Relaxed structures from a DFT study of an ordered monolayer of the amine C18H39N (R-NH2 → RNH2*, R = octadecyl) on bare Cu(110)

They can include metastable forms, forms that only their symmetry keeps from distorting, and reference structures, such as a clean host or a free molecule. Many lattices were held, and may come from another functional. Learned potentials proposed many of the starting structures, and made any amorphous part.

A slab (18 C, 12 Cu, 39 H and 1 N atoms), relaxed in rev-vdW-DF2 with the first 4 atoms held:
70
Lattice="-2.5175 3.5603 0 -2.5175 -3.5603 0 0 0 48" pbc="T T F"
Cu -1.259 -1.78 1
Cu -1.259 1.78 1
Cu -2.518 0 2.259
Cu 0 0 2.259
Cu -3.776 1.778 3.573
Cu -1.262 1.778 3.572
Cu -0.005 0 4.819
Cu -2.523 -0.013 4.881
Cu -1.277 -1.793 6.173
Cu -1.264 1.768 6.169
Cu -2.534 3.522 7.308
Cu -2.527 0.081 7.482
H -2.119 -1.729 9.151
H -3.634 -1.125 9.406
N -2.64 -0.859 9.356
H -1.082 -0.08 10.5
C -2.178 -0.204 10.586
H -2.604 0.819 10.609
H -2.139 -1.971 11.832
H -3.645 -1.047 11.922
C -2.543 -0.941 11.872
C -2.043 -0.236 13.131
H -0.938 -0.169 13.104
H -2.41 0.81 13.136
H -2.121 -1.974 14.418
H -3.589 -0.991 14.437
C -2.483 -0.926 14.42
C -2 -0.225 15.687
H -0.893 -0.177 15.68
H -2.348 0.827 15.679
H -2.126 -1.955 16.978
H -3.577 -0.946 16.979
C -2.47 -0.902 16.972
C -1.983 -0.203 18.239
H -0.876 -0.155 18.227
H -2.331 0.849 18.235
H -2.101 -1.937 19.525
H -3.55 -0.925 19.544
C -2.443 -0.883 19.526
C -1.94 -0.19 20.79
H -0.833 -0.143 20.764
H -2.287 0.862 20.794
H -2.041 -1.929 22.071
H -3.49 -0.919 22.111
C -2.384 -0.876 22.08
C -1.867 -0.189 23.342
H -0.76 -0.137 23.302
H -2.217 0.862 23.358
H -1.945 -1.939 24.61
C -2.291 -0.886 24.633
H -3.397 -0.934 24.677
H -0.657 -0.159 25.848
C -1.763 -0.209 25.896
H -2.111 0.842 25.923
H -1.841 -1.97 27.149
H -3.286 -0.958 27.237
C -2.18 -0.916 27.184
C -1.637 -0.252 28.448
H -0.532 -0.206 28.39
H -1.981 0.801 28.485
H -1.703 -2.017 29.7
C -2.046 -0.964 29.737
H -3.151 -1.009 29.797
H -0.393 -0.255 30.933
C -1.497 -0.296 30.998
H -1.835 0.757 31.026
H -1.545 -2.042 32.31
C -1.907 -1 32.291
H -3.004 -1.029 32.399
H -1.497 -0.487 33.176

A slab (18 C, 12 Cu, 39 H and 1 N atoms), relaxed in rev-vdW-DF2 with the first 4 atoms held:
70
Lattice="-2.5175 3.5603 0 -2.5175 -3.5603 0 0 0 48" pbc="T T F"
Cu -1.259 -1.78 1
Cu -1.259 1.78 1
Cu -2.518 0 2.259
Cu 0 0 2.259
Cu -3.778 -1.776 3.575
Cu -1.264 -1.777 3.575
Cu -0.008 0.002 4.818
Cu -2.525 0.016 4.884
Cu -1.265 -1.766 6.174
Cu -1.278 1.795 6.173
Cu -2.534 -3.518 7.307
Cu -2.536 -0.087 7.502
H -2.817 1.822 9.01
N -2.492 0.903 9.368
H -1.493 1.024 9.587
H -4.331 0.446 10.216
C -3.272 0.485 10.541
H -2.99 -0.553 10.798
H -0.849 -1.127 11.462
C -3.12 1.395 11.758
H -2.057 1.414 12.07
H -2.535 -2.608 12.621
C -3.993 0.977 12.941
H -3.744 -0.062 13.235
H -1.572 -0.625 13.856
C -1.335 -1.665 14.154
H -2.793 1.912 14.478
H -3.276 -2.082 15.012
C -2.216 -2.069 15.334
H -4.499 0.451 15.631
H -2.304 -0.11 16.252
C -2.069 -1.151 16.547
H -1.009 -1.139 16.868
H -1.491 1.995 17.412
C -2.947 -1.555 17.73
H -2.714 -2.596 18.024
H -3.029 0.403 18.651
C -2.793 -0.639 18.944
H -1.732 -0.627 19.259
H -2.21 2.508 19.82
C -3.665 -1.041 20.132
H -3.429 -2.082 20.427
H -3.734 0.92 21.046
C -3.504 -0.122 21.342
H -2.441 -0.115 21.655
H -0.404 -0.525 22.223
C -4.376 -0.514 22.534
H -1.625 2.006 22.833
H -1.93 -2.111 23.443
C -4.212 0.409 23.74
H -3.148 0.421 24.049
H -1.107 0.007 24.631
C -0.042 0.013 24.936
H -2.327 2.531 25.228
H -2.622 -1.589 25.86
C -2.387 -2.633 26.148
H -3.84 0.934 26.452
H -1.797 0.521 27.042
C -0.731 0.524 27.343
H -0.498 -0.522 27.624
H -3.301 -1.088 28.287
C -3.071 -2.135 28.564
H -2.005 -2.137 28.866
H -2.48 1.033 29.453
C -1.416 1.011 29.755
H -1.201 -0.043 30.009
H -3.964 -0.618 30.776
C -3.735 -1.675 30.992
H -2.692 -1.721 31.348
H -1.867 1.563 31.822

A slab (18 C, 12 Cu, 39 H and 1 N atoms), relaxed in rev-vdW-DF2 with the first 4 atoms held:
70
Lattice="-2.5175 3.5603 0 -2.5175 -3.5603 0 0 0 48" pbc="T T F"
Cu -1.259 -1.78 1
Cu -1.259 1.78 1
Cu -2.518 0 2.259
Cu 0 0 2.259
Cu -3.777 -1.775 3.575
Cu -1.264 -1.776 3.575
Cu -0.005 0.004 4.82
Cu -2.523 0.017 4.888
Cu -1.262 -1.763 6.176
Cu -1.276 1.8 6.176
Cu -2.529 -3.515 7.309
Cu -2.525 -0.083 7.512
H -2.274 1.821 9.031
N -2.582 0.897 9.391
H -3.581 1.001 9.618
H -0.733 0.445 10.22
C -1.787 0.488 10.556
H -2.067 -0.549 10.822
H -4.194 -1.12 11.464
C -1.929 1.407 11.769
H -2.992 1.437 12.08
H -2.518 -2.585 12.65
C -1.064 0.996 12.96
H -1.309 -0.042 13.257
H -3.501 -0.601 13.866
C -3.74 -1.639 14.166
H -2.286 1.938 14.474
H -1.811 -2.047 15.056
C -2.876 -2.035 15.362
H -0.595 0.485 15.658
H -2.8 -0.075 16.28
C -3.042 -1.116 16.571
H -4.108 -1.1 16.874
H -1.119 -1.537 17.466
C -2.185 -1.524 17.768
H -2.426 -2.566 18.052
H -2.11 0.427 18.704
C -2.354 -0.616 18.984
H -3.421 -0.602 19.284
H -2.952 2.515 19.884
C -1.502 -1.034 20.181
H -1.746 -2.078 20.458
H -1.432 0.912 21.127
C -1.676 -0.132 21.402
H -2.744 -0.122 21.698
H -2.276 2.998 22.307
C -0.827 -0.553 22.6
H -3.588 1.962 22.873
H -3.275 -2.172 23.555
C -1.007 0.343 23.824
H -2.076 0.355 24.114
H -4.131 -0.097 24.737
C -0.166 -0.087 25.025
H -2.931 2.427 25.29
H -2.617 -1.711 25.99
C -2.866 -2.757 26.253
H -1.419 0.812 26.54
H -3.474 0.366 27.17
C -4.545 0.367 27.453
H -2.271 2.877 27.708
H -1.977 -1.266 28.439
C -2.221 -2.316 28.69
H -3.292 -2.316 28.972
H -2.831 0.823 29.608
C -3.901 0.799 29.888
H -4.126 -0.259 30.115
H -1.37 -0.851 30.949
C -1.605 -1.912 31.139
H -2.655 -1.963 31.474
H -3.489 1.309 31.974

A slab (36 C, 30 Cu, 78 H and 2 N atoms), relaxed in rev-vdW-DF2 with the first 10 atoms held:
146
Lattice="-7.5525 7.1206 0 -2.5175 -3.5603 0 0 0 48" pbc="T T F"
Cu -3.776 -1.78 1
Cu -1.259 -1.78 1
Cu -6.294 1.78 1
Cu -3.776 1.78 1
Cu -6.294 5.34 1
Cu -5.035 0 2.259
Cu -2.518 0 2.259
Cu 0 0 2.259
Cu -7.553 3.56 2.259
Cu -5.035 3.56 2.259
Cu -3.778 -1.776 3.563
Cu -6.294 1.782 3.567
Cu -3.777 1.783 3.563
Cu -8.809 5.328 3.567
Cu -6.293 5.338 3.567
Cu -2.523 -0.005 4.804
Cu -5.034 3.564 4.816
Cu -7.548 7.112 4.817
Cu -5.038 0.005 4.868
Cu -7.547 3.554 4.883
Cu -3.785 -1.774 6.13
Cu -6.29 1.785 6.18
Cu -3.773 1.772 6.152
Cu -8.801 5.316 6.15
Cu -6.294 5.352 6.176
Cu -2.489 -0.036 7.292
Cu -0.035 0.021 7.329
Cu -5.019 3.562 7.291
Cu -5.015 0.064 7.468
Cu -7.577 3.544 7.474
H -1.879 1.765 8.946
N -4.987 -1.009 9.275
H -3.427 2.175 9.329
H -6.333 4.359 9.439
N -7.276 3.95 9.525
H -8.328 5.752 9.553
H -7.169 3.069 10.042
C -8.17 4.891 10.233
H -9.156 4.402 10.339
H -3.482 -0.16 10.447
H -5.3 1.507 10.393
C -4.526 -0.501 10.576
H -6.459 0.339 11.042
C -5.394 0.644 11.083
H -4.513 -1.307 11.339
H -6.617 5.777 11.442
H -1.078 0.164 11.543
C -7.638 5.364 11.584
C -0.969 -0.692 12.238
H -7.525 4.504 12.271
H -1.989 -1.097 12.382
C -5.026 1.036 12.513
H -5.599 3.122 12.476
H -3.944 1.273 12.564
H -6.907 2.022 12.939
C -5.822 2.213 13.068
H -5.173 0.159 13.174
H -9.47 3.758 13.438
H -3.915 -1.826 13.556
C -0.425 -0.199 13.581
C -1.295 0.871 14.242
H -7.874 6.061 14.27
H -2.319 0.474 14.383
C -5.526 2.48 14.544
H -5.899 4.609 14.531
H -4.432 2.587 14.682
H -7.318 3.632 14.935
H -5.821 1.593 15.139
C -6.225 3.718 15.102
H -2.243 -1.81 15.449
H -4.232 -0.261 15.548
C -3.271 -2.202 15.586
C -4.142 -1.126 16.236
H -0.659 0.499 16.277
H -2.652 2.042 16.366
H -8.747 2.529 16.559
C -5.956 3.945 16.589
H -4.862 3.988 16.76
H -7.694 5.18 16.954
C -6.601 5.218 17.134
H -6.319 3.072 17.166
H -2.586 -0.247 17.459
C -3.613 -0.644 17.587
H -4.584 1.292 17.556
C -4.491 0.425 18.238
H -3.52 -1.508 18.272
H -5.518 0.026 18.363
H -9.108 4.034 18.58
C -6.341 5.446 18.622
H -7.766 1.912 18.804
H -0.515 -0.419 18.968
C -9.493 3.169 19.156
H -6.723 4.58 19.199
H -2.943 1.301 19.472
C -3.969 0.899 19.594
H -4.95 2.829 19.572
H -3.874 0.03 20.274
C -4.853 1.959 20.251
H -5.877 1.556 20.375
H -1.933 -1.571 20.6
C -9.242 3.399 20.645
H -8.15 3.422 20.834
H -3.413 -2.46 20.989
C -2.32 -2.435 21.176
H -7.113 6.097 21.221
H -3.303 2.829 21.486
C -4.33 2.431 21.608
H -5.304 4.364 21.58
H -4.238 1.562 22.288
C -5.211 3.496 22.261
H -6.237 3.096 22.384
H -2.319 -0.057 22.636
C -2.066 -2.208 22.666
H -8.526 4.937 22.85
H -3.793 -0.955 23.03
H -2.45 -3.075 23.238
C -2.699 -0.927 23.208
H -6.18 0.806 23.499
H -8.172 2.347 23.582
C -4.691 3.97 23.618
H -4.603 3.103 24.3
C -5.573 5.038 24.264
H -6.602 4.642 24.375
C -2.434 -0.71 24.698
H -2.718 1.437 24.691
H -1.341 -0.673 24.873
H -4.174 0.515 25.089
H -2.802 -1.587 25.265
C -3.079 0.557 25.259
H -6.553 2.339 25.521
C -7.584 1.949 25.627
H -8.523 3.894 25.579
C -8.466 3.025 26.262
H -4.994 4.643 26.312
H -6.982 6.201 26.352
C -2.806 0.768 26.749
H -3.153 2.923 26.766
H -1.714 0.831 26.912
H -4.583 1.955 27.193
H -3.147 -0.121 27.31
C -3.487 2.02 27.303
C -7.968 3.478 27.633
H -6.938 3.869 27.572
H -8.602 4.274 28.056
H -7.961 2.639 28.349
H -3.268 2.166 28.373

A slab (36 C, 30 Cu, 78 H and 2 N atoms), relaxed in rev-vdW-DF2 with the first 10 atoms held:
146
Lattice="2.5175 7.1206 0 -5.035 3.5603 0 0 0 48" pbc="T T F"
Cu -1.259 1.78 1
Cu -3.776 5.34 1
Cu -1.259 5.34 1
Cu 1.259 5.34 1
Cu -1.259 8.901 1
Cu 0 0 2.259
Cu -2.518 3.56 2.259
Cu 0 3.56 2.259
Cu -2.517 7.121 2.259
Cu 0 7.121 2.259
Cu -1.261 1.782 3.572
Cu -3.77 5.338 3.573
Cu -1.262 5.339 3.571
Cu 1.264 5.335 3.568
Cu -1.258 8.9 3.57
Cu -5.026 3.557 4.829
Cu 0.004 3.555 4.813
Cu -0.003 7.115 4.822
Cu -2.518 3.557 4.887
Cu -2.513 7.113 4.894
Cu -1.263 1.778 6.151
Cu -3.761 5.324 6.208
Cu -1.275 5.337 6.193
Cu 1.28 5.337 6.153
Cu -1.253 8.899 6.191
Cu 0.009 3.568 7.269
Cu 0.02 7.073 7.326
Cu -0.018 0.028 7.359
Cu -2.527 3.584 7.509
Cu -2.506 7.126 7.491
H -1.423 1.895 8.932
N -2.126 2.556 9.312
H -0.435 9.102 9.521
H 0.85 5.255 9.552
N -2.751 7.301 9.595
H -2.548 9.387 9.724
H -3.417 6.548 9.809
H -1.854 7.044 10.027
C -3.242 8.604 10.09
H -0.954 4.056 10.171
C -1.632 3.252 10.513
H -3.433 4.421 10.623
H -1.043 2.573 11.165
C -2.782 3.845 11.311
H 0.14 6.759 11.482
C 1.596 5.157 11.598
H -3.406 3.022 11.711
H 1.804 7.313 11.666
H 0.879 4.384 11.94
C 1.09 6.542 12.014
H -1.729 5.578 12.06
H -2.485 8.503 12.121
C -2.306 4.723 12.464
H -4.173 5.787 12.688
H -1.601 4.151 13.098
C -3.447 5.248 13.329
H -0.572 8.293 13.442
C 0.874 6.681 13.521
H -1.414 1.713 13.615
H -4 4.394 13.764
H 0.151 5.914 13.861
H 1.824 6.452 14.045
H -2.405 7.013 14.013
C 0.384 8.063 13.956
C -2.978 6.172 14.449
H 0.203 3.703 14.638
H -2.269 5.625 15.102
C 0.916 3.167 15.296
H -3.777 2.674 15.411
C 0.187 8.186 15.467
H -2.101 3.216 15.57
H 0.349 2.328 15.744
H -0.532 7.417 15.808
C -2.816 2.444 15.915
H 1.143 7.952 15.977
H -3.078 8.504 15.953
C 1.387 4.107 16.402
H -0.465 5.204 16.586
H -2.937 7.129 17.06
C 0.246 4.668 17.246
C -3.002 2.565 17.428
H -4.449 4.171 17.373
H -2.774 4.716 17.533
H -0.322 3.831 17.694
H -1.2 8.915 17.773
H -2.042 2.333 17.931
C -3.488 3.943 17.877
H 1.281 6.448 17.905
C 0.715 5.609 18.352
H -1.142 6.697 18.54
H 1.428 5.072 19.009
C -0.428 6.163 19.198
H -0.088 2.106 19.337
C -3.673 4.062 19.39
H -3.449 6.213 19.498
H -0.992 5.323 19.646
H -4.388 3.289 19.734
C -4.162 5.438 19.841
H -2.713 3.831 19.893
H 0.602 7.946 19.858
C 0.038 7.105 20.305
H -1.822 8.188 20.496
H 0.753 6.57 20.961
C -1.105 7.657 21.152
H -0.764 3.595 21.298
C 0.687 1.993 21.353
H 0.908 4.144 21.463
H -1.666 6.815 21.601
H -0.025 1.219 21.697
H -2.601 2.325 21.812
C 0.196 3.368 21.804
H -3.387 5.324 21.857
C -0.639 8.599 22.26
H -2.501 9.678 22.472
H 0.084 8.066 22.909
C -1.78 9.14 23.119
H -1.444 5.084 23.249
C 0.006 3.483 23.316
H 0.228 5.633 23.417
H -2.338 8.292 23.559
H -0.707 2.709 23.658
H 0.965 3.255 23.822
H -3.297 3.814 23.789
C -0.486 4.86 23.761
C -3.827 2.95 24.234
H 1.832 7.518 24.501
H -3.079 2.42 24.858
C -2.439 10.578 25.128
H -2.12 6.597 25.151
C -0.686 4.989 25.271
H -0.451 7.135 25.354
H -1.405 4.223 25.615
H 2.087 6.156 25.602
H -3.975 5.282 25.727
C -1.179 6.374 25.691
H 0.267 4.764 25.79
C -4.482 4.427 26.21
H -1.355 1.883 26.505
H -3.716 3.927 26.832
C -0.576 1.38 27.102
C -1.41 6.51 27.194
H -2.181 5.804 27.543
H -1.738 7.528 27.464
H 1.459 7.675 27.649
H -0.208 2.105 27.846
H -0.487 6.298 27.758

A slab (36 C, 30 Cu, 78 H and 2 N atoms), relaxed in rev-vdW-DF2 with the first 10 atoms held:
146
Lattice="-7.5525 7.1206 0 -2.5175 -3.5603 0 0 0 48" pbc="T T F"
Cu -3.776 -1.78 1
Cu -1.259 -1.78 1
Cu -6.294 1.78 1
Cu -3.776 1.78 1
Cu -6.294 5.34 1
Cu -5.035 0 2.259
Cu -2.518 0 2.259
Cu 0 0 2.259
Cu -7.553 3.56 2.259
Cu -5.035 3.56 2.259
Cu -3.775 -1.777 3.566
Cu -1.259 -1.78 3.561
Cu -6.289 1.773 3.567
Cu -3.773 1.78 3.567
Cu -6.295 5.346 3.565
Cu -2.515 0.003 4.814
Cu -7.555 3.559 4.815
Cu -5.026 3.562 4.809
Cu -5.027 0 4.88
Cu -0.006 0.002 4.865
Cu -6.276 1.77 6.149
Cu -6.301 5.354 6.14
Cu -3.776 -1.778 6.175
Cu -3.775 1.8 6.164
Cu -8.814 5.321 6.151
Cu -2.525 0.005 7.284
Cu -7.522 3.535 7.33
Cu -5.063 3.604 7.307
Cu -10.05 3.575 7.432
Cu -5.039 -0.066 7.502
H -4.972 1.865 8.925
H -1.048 -1.308 9.217
N -4.976 0.927 9.372
N -7.794 6.431 9.388
H -6.997 5.822 9.609
H -7.02 0.748 9.741
H -4.065 0.827 9.835
H -3.377 -2.32 9.921
C -6.089 0.838 10.336
C -0.515 0.32 10.433
H -6.317 2.947 10.661
H -2.495 -0.361 10.926
H -5.982 -0.106 10.901
H -9.629 4.124 10.927
C -6.203 2.034 11.279
C -1.567 -0.083 11.464
H -5.798 5.321 11.658
H -2.095 1.967 11.864
H -5.265 2.158 11.854
H -1.245 -0.991 12.011
C -7.384 1.912 12.241
C -1.863 1.052 12.444
H -7.703 4.03 12.551
H -3.929 0.529 12.829
H -7.267 0.997 12.854
H -3.467 -2.272 13.022
C -7.555 3.118 13.163
C -3.018 0.774 13.407
H -7.135 6.351 13.578
H -3.504 2.853 13.734
H -6.618 3.286 13.729
H -2.793 -0.129 14.008
C -8.717 2.966 14.143
C -3.308 1.948 14.342
H -1.508 -2.042 14.469
H -5.395 1.494 14.699
H -6.045 5.614 14.752
H -2.4 2.178 14.934
C -8.907 4.163 15.074
C -4.485 1.713 15.29
H -0.935 0.247 15.463
H -4.932 3.805 15.615
H -7.977 4.338 15.648
H -4.296 0.806 15.896
C -2.526 -3.13 16.04
C -4.752 2.895 16.222
H -2.896 -1.024 16.369
H -6.846 2.474 16.578
H -7.402 6.637 16.646
H -3.841 3.108 16.814
C -2.739 -1.94 16.973
C -5.933 2.679 17.169
H -2.321 1.247 17.341
H -6.36 4.774 17.502
H -1.817 -1.757 17.557
H -5.757 1.766 17.772
C -3.918 -2.125 17.927
C -6.186 3.861 18.105
H -4.308 -0.023 18.258
H -1.24 0.52 18.531
H -8.281 3.451 18.465
H -5.271 4.065 18.695
C -4.145 -0.938 18.861
C -7.365 3.65 19.054
H -3.725 2.23 19.225
H -3.227 -0.749 19.449
H -7.78 5.747 19.392
H -7.194 2.736 19.656
C -2.807 2.426 19.813
C -7.611 4.831 19.993
H -5.73 0.965 20.141
H -2.156 -2.687 20.352
H -2.64 1.513 20.418
H -6.695 5.029 20.583
C -5.562 0.052 20.745
C -8.791 4.626 20.942
H -5.138 3.201 21.11
H -1.638 -0.395 21.28
H -4.645 0.248 21.333
H -8.625 3.71 21.542
C -4.223 3.409 21.697
C -1.477 -1.312 21.881
H -7.172 1.944 22.017
H -3.578 -1.692 22.243
H -4.046 2.501 22.306
H -8.112 5.998 22.471
C -6.99 1.036 22.625
C -2.658 -1.506 22.831
H -6.561 4.166 22.997
H -3.046 0.595 23.163
H -6.074 1.246 23.209
H -2.498 -2.423 23.432
C -5.646 4.382 23.581
C -2.881 -0.319 23.767
H -8.631 2.909 23.909
H -4.976 -0.7 24.16
H -5.459 3.474 24.188
H -1.956 -0.131 24.345
C -5.906 5.565 24.513
C -4.051 -0.501 24.734
H -7.981 5.111 24.903
H -4.428 1.604 25.022
H -7.505 2.231 25.086
H -3.88 -1.402 25.353
C -7.064 5.326 25.482
C -4.269 0.706 25.648
H -2.489 -3.256 25.876
H -6.38 0.347 26.077
H -6.859 4.411 26.07
H -3.342 0.9 26.218
C -7.317 6.495 26.433
C -5.439 0.543 26.617
H -0.628 -0.82 27.09
H -8.959 3.124 27.075
H -5.583 1.447 27.229
H -5.271 -0.302 27.305

A slab (18 C, 18 Cu, 39 H and 1 N atoms), relaxed in rev-vdW-DF2 with the first 6 atoms held:
76
Lattice="-5.035 3.5603 0 -2.5175 -3.5603 0 0 0 48" pbc="T T F"
Cu -3.776 -1.78 1
Cu -1.259 -1.78 1
Cu -3.776 1.78 1
Cu -5.035 0 2.259
Cu -2.518 0 2.259
Cu 0 0 2.259
Cu -3.779 -1.777 3.571
Cu -6.293 1.775 3.569
Cu -3.775 1.777 3.566
Cu -2.522 -0.002 4.821
Cu -5.03 3.555 4.817
Cu -5.036 -0.002 4.88
Cu -3.784 -1.766 6.153
Cu -6.288 1.754 6.171
Cu -3.778 1.778 6.181
Cu -2.491 -0.017 7.322
Cu -0.038 0.008 7.316
Cu -5.035 0.029 7.486
H -4.41 -1.592 9.202
H -4.248 1.916 9.434
N -4.911 -0.725 9.454
H -1.88 -2.638 9.744
H -4.281 -0.184 10.058
C -3.655 2.506 10.156
H -0.484 -0.111 10.627
C -6.97 0.179 10.566
H -3.456 1.874 11.049
H -2.415 -0.806 11.502
C -6.564 0.821 11.894
H -5.523 1.196 11.851
H -3.511 -1.967 12.263
C -2.467 -1.594 12.28
H -6.58 0.053 12.694
H -3.108 0.938 13.25
C -2.179 -0.977 13.647
H -1.143 -0.587 13.669
H -4.191 -0.253 13.98
C -3.155 0.139 14.019
H -2.22 -1.771 14.42
H -3.822 2.665 14.98
C -2.898 0.752 15.394
H -1.863 1.144 15.436
H -4.916 1.475 15.699
C -3.881 1.868 15.749
H -2.952 -0.043 16.165
H -2.032 -2.724 16.711
C -3.636 2.479 17.128
H -5.117 -0.695 17.182
H -0.617 -0.348 17.424
C -7.133 0.038 17.478
H -3.702 1.682 17.897
H -2.761 -0.992 18.443
C -6.89 0.647 18.859
H -5.852 1.031 18.914
H -3.868 -2.173 19.156
C -2.83 -1.79 19.21
H -6.959 -0.15 19.626
H -3.489 0.741 20.187
C -2.582 -1.184 20.591
H -1.544 -0.801 20.645
H -4.595 -0.443 20.896
C -3.556 -0.061 20.95
H -2.65 -1.983 21.356
H -4.179 2.48 21.949
C -3.305 0.537 22.334
H -2.264 0.91 22.388
H -5.31 1.303 22.626
C -4.267 1.667 22.698
H -3.378 -0.264 23.096
H -2.364 -2.906 23.717
C -4.027 2.242 24.095
H -5.496 -0.971 24.168
H -0.992 -0.507 24.427
C -4.976 3.388 24.443
H -4.132 1.433 24.842
H -7.286 0.239 25.444

A slab (18 C, 18 Cu, 39 H and 1 N atoms), relaxed in rev-vdW-DF2 with the first 6 atoms held:
76
Lattice="-5.035 3.5603 0 -2.5175 -3.5603 0 0 0 48" pbc="T T F"
Cu -3.776 -1.78 1
Cu -1.259 -1.78 1
Cu -3.776 1.78 1
Cu -5.035 0 2.259
Cu -2.518 0 2.259
Cu 0 0 2.259
Cu -3.772 -1.783 3.573
Cu -6.292 1.78 3.566
Cu -3.775 1.784 3.571
Cu -5.033 0.003 4.817
Cu -2.506 -0.001 4.822
Cu -7.547 -0.001 4.878
Cu -3.76 -1.794 6.166
Cu -6.29 1.779 6.174
Cu -3.764 1.801 6.159
Cu -4.986 0.011 7.316
Cu -2.532 0.013 7.333
Cu -5.04 3.539 7.459
H -2.093 -1.461 9.424
N -7.27 0.025 9.539
H -6.284 -0.265 9.589
H -2.005 1.266 9.679
H -5.295 2.861 10.021
C -2.43 -2.21 10.17
C -3.889 -1.929 10.515
H -4.025 -0.83 10.519
H -1.807 -2.112 11.083
H -3.967 1.204 11.437
H -1.825 -0.039 11.849
C -1.847 1.066 11.855
H -5.794 -0.909 12.185
C -3.255 1.543 12.216
H -3.663 -2.181 12.654
H -5.854 1.275 13.192
H -3.742 -0.031 13.625
C -3.736 1.076 13.59
H -5.114 2.714 13.904
C -5.121 1.607 13.955
H -3.006 1.399 14.359
H -2.683 -2.198 14.928
C -5.602 1.167 15.337
H -5.607 0.061 15.391
H -1.95 -0.754 15.637
C -1.955 -1.86 15.693
H -4.874 1.504 16.101
H -4.556 -2.097 16.667
H -2.447 -3.402 17.131
C -2.44 -2.296 17.074
C -3.826 -1.76 17.431
H -3.819 -0.654 17.374
H -1.711 -1.96 17.839
H -3.909 1.566 18.407
C -4.309 -2.195 18.814
H -1.799 0.26 18.87
H -5.688 -0.553 19.118
C -3.178 1.901 19.171
H -3.579 -1.858 19.577
H -5.778 1.658 20.151
H -3.665 0.358 20.608
C -3.66 1.464 20.553
C -5.047 1.996 20.913
H -5.041 3.102 20.857
H -2.93 1.8 21.316
H -2.613 -1.835 21.905
C -5.526 1.559 22.297
H -5.525 0.454 22.353
H -1.888 -0.372 22.581
C -1.881 -1.477 22.657
H -4.798 1.901 23.059
H -4.491 -1.762 23.666
H -2.321 -2.994 24.131
C -2.347 -1.891 24.052
C -3.748 -1.382 24.388
H -3.789 -0.281 24.354
H -1.626 -1.515 24.802
H -4.068 -1.7 25.392

A slab (18 C, 18 Cu, 39 H and 1 N atoms), relaxed in rev-vdW-DF2 with the first 6 atoms held:
76
Lattice="-5.035 3.5603 0 -2.5175 -3.5603 0 0 0 48" pbc="T T F"
Cu -3.776 -1.78 1
Cu -1.259 -1.78 1
Cu -3.776 1.78 1
Cu -5.035 0 2.259
Cu -2.518 0 2.259
Cu 0 0 2.259
Cu -3.778 -1.78 3.569
Cu -1.262 -1.78 3.57
Cu -3.775 1.773 3.572
Cu -5.032 -0.007 4.827
Cu -0.006 -0.004 4.811
Cu -2.519 -0.006 4.878
Cu -3.781 -1.78 6.183
Cu -1.269 -1.771 6.151
Cu -3.773 1.75 6.168
Cu -5.072 -0.003 7.348
Cu -5.012 3.536 7.293
Cu -2.521 0.07 7.5
H -2.712 -1.79 9.01
N -2.537 -0.845 9.393
H -5.482 2.758 9.459
H -3.353 -0.6 9.966
C -1.288 -0.844 10.184
H -6.214 0.593 10.433
H -1.252 0.093 10.767
H -3.973 1.556 10.992
C -6.13 1.493 11.073
H -1.903 -2.131 11.828
C -4.767 1.496 11.766
H -4.606 -0.647 12.042
H -4.662 2.415 12.374
C -4.536 0.274 12.654
H -2.372 0.342 12.658
H -5.357 0.203 13.395
C -3.199 0.295 13.394
H -3.085 -1.842 13.729
H -3.126 1.227 13.986
C -2.989 -0.907 14.314
H -0.827 -0.862 14.278
C -1.64 -0.897 15.031
H -3.802 -0.938 15.066
H -6.549 0.528 15.361
H -1.545 0.036 15.619
C -6.46 1.462 15.95
H -4.297 1.515 15.921
H -2.24 -2.136 16.7
C -5.113 1.478 16.67
H -4.987 -0.656 17.008
H -5.024 2.413 17.257
C -4.897 0.279 17.593
H -2.735 0.338 17.566
H -5.713 0.244 18.342
C -3.551 0.298 18.315
H -3.423 -1.837 18.652
H -3.465 1.232 18.903
C -3.334 -0.902 19.237
H -1.171 -0.846 19.209
H -4.148 -0.937 19.987
C -1.987 -0.881 19.959
H -6.865 0.546 20.302
H -1.9 0.056 20.54
C -1.768 -2.076 20.887
H -4.645 1.6 20.896
H -2.596 -2.123 21.621
C -5.47 1.532 21.633
H -5.301 -0.602 21.962
H -5.42 2.462 22.229
C -5.225 0.332 22.549
H -3.07 0.432 22.488
H -6.031 0.28 23.308
C -3.869 0.381 23.253
H -3.659 -1.761 23.638
H -3.794 1.321 23.828
C -3.608 -0.804 24.183
H -2.613 -0.736 24.65
H -4.355 -0.845 24.993
